monoclinic HfSn2S4Se2 [No. 8]; HSE06+D3; average of the 6 shortest interatomic distances from the Hf site: 2.576 angstrom
monoclinic Sr2ZrHfO6 [No. 12]; r2SCAN; average of the 6 shortest interatomic distances from the Hf site: 2.081 angstrom
tetragonal BaLaFeHfO6 [No. 82]; r2SCAN (remark: not the ground state; doubtful: two programs disagree under PBEsol); average of the 6 shortest interatomic distances from the Hf site: 2.069 angstrom
monoclinic LiHf3O6 [No. 8]; r2SCAN; average of the 6 shortest interatomic distances from the Hf site: 2.110 angstrom